With HSE06-D3(BJ), we obtain for the band of the bend of OH bonded to Hf and Si (one mode per cell) at the reacting site after the step O-HfCl3* + H2 → O-HfHCl2* + HCl (earlier: HfCl4 binds at O-H and loses Cl as HCl) on α-cristobalite SiO2(101) with 4.9 single silanols per nm² (1.6 nm² cell) (remark: such values missed their lab check in r2SCAN+rVV10; the product may have lower forms) a wave number (harmonic) of 1098 cm^-1.